Simulation summary

## ZrIr2Pd (space group P4/mmm)
BEEF-vdW results
E_f: -0.7 eV/atom

## ordered RbI0.5Cl0.5 (space group Amm2)
HSE results
E_f: -1.8 eV/atom